{"formula": "Ag2AsS3", "sg": "Imm2", "xc": "DFT-PBEsol", "remark": "doubtful", "average DOS within approximately ±0.2 eV of the Fermi level [states/eV per atom]": 0.406}
{"formula": "MoNi2Zn (110) surface", "sg": "P4/mmm", "case": "11.1 Å film", "xc": "DFT-HSE06", "average DOS within approximately ±0.2 eV of the Fermi level [states/eV per atom]": 0.460}
{"formula": "WPt2", "case": "thin film exposing the (010) face, about 8 Å thick", "xc": "DFT-PBEsol", "average DOS within approximately ±0.2 eV of the Fermi level [states/eV per atom]": 0.920}
{"formula": "L12 TiAl3", "sg": "Pm-3m", "case": "(111) surface, 11.4 Å film", "xc": "MS-PBEl", "average DOS within approximately ±0.2 eV of the Fermi level [states/eV per atom]": 0.340}